First-principles data

crystal  symmetry  case  method  remark  result
YPdAs  F4̄3m, No. 216  cell parameters taken from YPdSb  r²SCANh  -  calculated band gap E_g 0.36 eV
LiYSTe  P3m1, No. 156  -  HSE06 hybrid DFT  without LO-TO splitting  highest Γ-point phonon frequency 373 cm-1
HfIrCuIn  F4̄3m, No. 216  -  GGA-PBEsol  -  K_0 176 GPa
A15 V₃Au  Pm3̄n, No. 223  -  DFT-LDA  without LO-TO splitting  highest Γ-point phonon frequency 249 cm-1